r2SCAN molecular dynamics run on fluorinated monoclinic HfO2(001) (7.6 bridging F per nm²) after a further 5.7 replacements per nm² of O by 2 F, recoil ejection of HfF from the surface, outward-normal kick to the whole HfF group, 2 Hf-O and 5 Hf-F bonds to the surface, Hf 1.61 Å below the highest atom, 1.06 nm² cell, 0 K (remark: not checked against measurements; may be off, as the trajectory didn't conserve energy well) finished: estimated outward kinetic energy E_k retained by HfF4 after ejection by a recoil of 7.658 eV = 0.37 eV
r2SCAN on r2SCAN+rVV10 geometries run on clean Cu(111) surface, surface Cu atom (bonded to 9 Cu, and to Sn of the adsorbate; level with the adsorbate-free surface's top heavy atom; one of 3 alike) beside reacted SnH4 (split into H2Sn (on Cu) and 2 × H (on Cu)), surface concentration Γ = 1.14 nm⁻² (remark: other products may be lower) finished: ground-state Bader charge of Cu = -0.07 e, Bader charge of Cu with the core hole (hole charge included) = 0.44 e, full span of initial-state Cu 2p3/2 XPS shifts within the set of like atoms (highest − lowest) = 0.13 eV
HSE06 on r2SCAN geometries run on heavily titanium-doped germanium (Fd-3m, 3.12% of sites substituted, 1.4×10²¹ cm⁻³), neutral dopants on a regular lattice, r2SCAN cell of the dopant-free crystal, SOC off, L valley used for the CBM (remark: not checked against measurements) finished: ΔE_V on doping (host-core aligned) = -0.295 eV, Bloch spectral weight of the VB edge = 79 %, VBM weight on Ti = 14 %, CBM energy of the doped crystal relative to the pristine CBM, after alignment at the host cores = 0.102 eV, retained spectral weight at the conduction band minimum (CBM) = 76 %, atom-projected weight of Ti at the conduction band edge E_C = 2.4 %
DFT-r2SCAN run on amorphous oxide with a metal composition of In:Ga:Zn = 2:1:2, O atom (bonded to 1 In, 1 Ga and 1 Zn; 3.25 Å from the defect) at an O vacancy with one H 2.2 Å away (charge -1; as H on metal; the missing O was bonded to 3 In and 1 Ga; the metals nearest to the vacant site are Ga at 1.6 Å, In at 2.2 Å, In at 2.5 Å, In at 2.5 Å and Ga at 3.4 Å) (remark: not checked against measurements; a learned potential made the glass; it may ionize in a larger cell; metals trap two of the electrons, and in HSE06 such forms are almost never as stable as charge +1; without the cell's charged background, about 0.2 eV higher per unit of positive charge; with the core hole its sign may differ) finished: O 1s binding energy shift in the initial-state approximation, relative to the O mean in the pristine film = -0.18 eV, initial-state O 1s core-level binding energy shift relative to the same atom in the defect-free structure = 0.34 eV
PBE0-D3(BJ) on r2SCAN+rVV10 geometries run on glassy Al2SiO5, reaction Si-O + HCl → Si-Cl + H-O of one molecule with one Si-O bond, minimum from a search over such bonds (remark: the same calculation in r2SCAN+rVV10 missed its lab check on reaction energies; a learned potential made the glass; the search is unsure in glasses with a metal) finished: reaction energy relative to the gas-phase molecule and the pristine glass (negative = exothermic) = -0.04 eV
HSE06 ΔSCF on r2SCAN geometries run on non-crystalline In2O3, In atom (with a share of the trapped electrons; neighbours O at 2.12, 2.15 and 2.22 Å; nearest metal In at 2.82 Å; 1.8 Å from the defect) at an O vacancy with one H 2.6 Å away (charge -1; as H on metal; the missing O was bonded to 4 In; the metals nearest to the vacant site are In at 1.8 Å, In at 2.1 Å, In at 2.3 Å, In at 3.0 Å and In at 3.9 Å) (remark: not checked against measurements; a learned potential made the glass; it may ionize in a larger cell; metals trap two of the electrons, and in HSE06 such forms are almost never as stable as charge +1; without the cell's charged background, about 0.2 eV higher per unit of positive charge) finished: In 3d core-level shift (CLS) from the mean In binding energy in the pristine film = -0.24 eV
optB88-vdW//rev-vdW-DF2 run on CH2CH2OH adsorbed on Mo(110) already carrying 10.7 O adatoms per square nanometre, simulation cell of 1.12 nm² in the surface plane (remark: the same calculation in rev-vdW-DF2 missed its lab check on clean surfaces; the layer rearranges into a lower form than its reference; the layer has a lower arrangement that the search missed) finished: ΔE_form with CH4, H2O and H2 gases as the energy reference = 0.97 eV, change in adsorbate binding energy from the clean surface (positive = weakened, negative = strengthened) = 0.08 eV
TASK run on near-interface O_i at the GaN(0001)/Al2O3 interface, 3.2 Å into the GaN from interface 1, the Ga face, (0001), of GaN against Al2O3, bonded to 4 Ga at charge +2, bonded to 2 Ga + 1 N at charge 0 (remark: one site in one model; includes a wider rearrangement of the stack; the defect moves or rebonds away from this site; the same calculation in HSE06 missed its lab check) finished: effective correlation energy U (negative for negative-U behavior), charge state +1 = -0.32 eV
optB86b-vdW on r2SCAN geometries run on RuSi [Pm-3m], point defect Al_Si, chemical potentials bounded by the elemental phases or spontaneous vacancy formation, competing compounds not considered (remark: not checked against measurements) finished: heat of solution of bulk aluminum at the Ru-rich limit = -1.26 eV, heat of solution of bulk aluminum at the Si-rich limit = -0.66 eV
DFT-r2SCAN run on HfSiO4 [I41/amd], La on Hf's site next to Ti on Hf's site, charge -1, atom: O with 1 Si at 1.62 Å, 1 Ti at 2.03 Å and 1 La at 2.34 Å, 2.0 Å from the defect finished: ground-state Bader charge of O = -1.44 e, change in O Bader charge relative to the perfect crystal = 0.04 e
DFT-HSE06 run on monoclinic ZrO2, point defect As_Zr, total spin moment of 0 μB in the +1 charge state and 1 μB in the 0 charge state (remark: one charge is never the lowest (negative U); one vibration describes it poorly; such values missed their lab check) finished: Huang-Rhys parameter for charge state +1, from the relaxed geometry of charge state 0 = 45, effective phonon frequency ħΩ for charge state +1 in the +1/0 configuration coordinate diagram = 43 meV, Huang-Rhys parameter for charge state 0, from the relaxed geometry of charge state +1 = 66, effective phonon frequency ħΩ for charge state 0 in the +1/0 configuration coordinate diagram = 28 meV
DFT-HSE06 run on α-quartz SiO2, (S_O + Sn_Si) complex, charge +1, spin 1/2, about C1 symmetry, nucleus: Sn with 3 O at 1.88 to 1.91 Å and 1 S at 2.45 Å, part of the defect, 2.45 Å from the atom with the most spin (remark: the isotropic part lacks core polarization) finished: Fermi contact term of the ¹¹⁹Sn hyperfine interaction = 171 MHz, axial component b of the tin-119 hyperfine tensor (A∥ = A_iso + 2b) = 10.2 MHz
rev-vdW-DF2//r2SCAN+rVV10 run on bare (10-10) surface of AlN, etch step CF3I(g) → CF2 (on 1 Al) + F (on 1 Al) + I (on 1 Al), where the CF2 is held only through its F, with no bond from its C to the surface (CF3I breaking its C-I bond), periodic slab with a lateral area of 0.93 nm² (remark: not checked against measurements; a far lower form of the product probably exists) finished: backward activation energy E_a,b = 0.55 eV
r2SCAN+rVV10//rev-vdW-DF2 run on SiHCl2 on CoSi(100) with mixed Co/Si termination and a Me-amd precoverage of 3.2 per nm², 1.56 nm² cell, Me-amd: N,N'-dimethylacetamidinate (remark: the same calculation in rev-vdW-DF2 missed its lab check on clean surfaces; the layer has a lower arrangement that the search missed; the slab's lower magnetic state isn't used) finished: ΔE_form with HCl, SiH4 and H2 gases as the energy reference = -2.41 eV
DFT-PBEsol run on Zn impurity at the Σ9 (114)[1-10] symmetric tilt grain boundary in body-centered cubic W, 1 solute atom per 0.85 nm² (remark: only its sign in r2SCAN was checked against measurements) finished: Rice-Wang change in cleavage work per impurity atom (negative when embrittling), impurity at its minimum-energy site on either cleaved surface = -1.57 eV
RPBE//rev-vdW-DF2 run on Ta(CH3)(NH2)Cl2(ads) → Ta(CH3)Cl2(ads) + NH2(ads) on ε-TaN(10-11) (N termination) (remark: this method puts whole depositions too far uphill) finished: Δ_rE for separately adsorbed species = -0.73 eV
DFT-r2SCAN run on Al3Ir [P63/mmc], freestanding nanowire (growth direction [10-10], diameter 0.46 nm), 8 atoms per unit cell, composition Al6Ir2 (remark: partly reconstructed from the ideal cut; magnetic here, unlike the bulk, perhaps spuriously) finished: max. site magnetic moment = 0.12 μ_B, min. on-site moment μ_min (negative if antiparallel to μ_max) = 0.05 μ_B, signed sum of atomic magnetic moments in the 8-atom cell = 0.54 μ_B
RPBE on r2SCAN geometries run on W2C [P-31m], vacancy-assisted In migration, substitutional on the W site, paired with a W vacancy, chemical potentials limited by the elemental phases or spontaneous vacancy formation, competing compounds neglected (remark: the same calculation in r2SCAN missed its lab check; diffusion in real samples may be far faster) finished: Q with thermal equilibrium vacancies (W-rich limit) = 4.08 eV, Q with thermal equilibrium vacancies (C-rich limit) = 4.02 eV
r2SCAN+rVV10 run on clean Ru(0001) surface, band of the antisymmetric Ru-C stretch of CH2 bonded to three Ru (the lower in wavenumber of 2 such; one mode per cell) at the reacting site after the step Me* → CH2* + H* (earlier: Me is adsorbed alone), lateral cell size 1.0 nm² (remark: such values missed their lab check in r2SCAN+rVV10; the product may have lower forms) finished: harmonic wavenumber = 347 1/cm, vibrational wavenumber in the harmonic approximation with hydrogen exchanged for deuterium = 315 1/cm
r2SCAN+rVV10//rev-vdW-DF2 run on H loss from adsorbed SiH2I2 to give SiHI2* and H* on the Ni/Si termination of NiSi(111) after preadsorption of 6.9 Cl atoms nm⁻², simulation cell of 1.16 nm² in the surface plane (remark: not checked against measurements; it may split as it lands; the layer rearranges into a higher form than its reference, and a lower one may exist) finished: Δ_rE for separately adsorbed species = 0.09 eV
HSE06//r2SCAN+rVV10 run on originally adsorbate-free Si(100) with buckled dimer rows in p(2×2) order, with 5.1 HBr nm⁻² added by adsorption, lateral cell area of 1.18 nm² (remark: a rebuilt layer, which a real surface needn't reach; r2SCAN+rVV10 missed its lab check on level shifts) finished: shift of the vacuum level from the unmodified surface, relative to the potential deep in the slab = 0.33 eV
r2SCAN with a full core hole run on amorphous oxide with a metal composition of In:Ga:Zn = 4:2:3, O atom (neighbours Ga at 1.80 Å (which has 4 O), Zn at 2.08 Å (4 O), In at 2.12 Å (5 O)), quenched sample no. 6, free of defects, convolved with a 1 eV broadening function, energies calibrated on the observed peak of ZnO (remark: not checked against measurements; a learned potential made the glass) finished: cross section at the 1st of 3 maxima in the O K-edge NEXAFS spectrum = 1.17 Mb, O K-edge XAS intensity at the top of peak 2 of 3 (as a cross section) = 0.38 Mb, σ_peak (O K-edge XAS, peak 3 of 3) = 0.49 Mb
PBEsol on rescaled r2SCAN geometries run on TiAlN2 [I41/amd], interstitial S, most stable site, S taken from S2 gas (remark: not checked against measurements; the small cell strains the interstitial, raising its energy) finished: solution energy without ZPE correction = 5.15 eV, energy of dissolution (r2SCAN ZPVE included) = 5.21 eV
ωB97M-V/C-PCM//B3LYP-D4 run on NH3-induced splitting of TaO(OH)2-OTaO(OH)2 (Ta2O5 model cluster) at its Ta–O bond under aqueous conditions, with 3 more explicit water molecules and 1 mol dm⁻³ etchant, entering group attaches to the metal first, not the most favourable route found (remark: this method missed its lab check; the metal has fewer neighbors than in many solids, so may react far more easily than its film; the metal may hold too few waters; ωB97M-V's barriers on metals are below measured ones; forms with a further bridge, which can be much lower, were left out) finished: Gibbs free energy barrier at 25 °C (largest rise from the reactants or any preceding minimum) = 104.4 kJ/mol